HfZrO4 (space group Pc), Sr on Hf's site, polar orthorhombic phase, Hf and Zr in alternate (001) planes, charge -1, spin 1/2, about C1 symmetry, nucleus: Zr with 7 O at 2.01 to 2.35 Å, 2.1 Å from the atom with the most spin by DD-PBE0 on HSE06 geometries (remark: this charge is never the stable one; the isotropic part is numerically unsure by about 3 MHz; the isotropic part lacks core polarization) → isotropic hyperfine parameter a for zirconium-91 13.6 MHz
m-ZrO2, palladium at the zirconium position (PdZr), charge -1, spin 1/2, about C1 symmetry, nucleus: Zr with 7 O at 2.00 to 2.32 Å, 3.94 Å from the atom with the most spin by DD-PBE0 on HSE06 geometries (remark: hardly checked against measurements for such a metal; the isotropic part is numerically unsure by about 3 MHz; the isotropic part lacks core polarization) → isotropic hyperfine parameter a for zirconium-91 -5.29 MHz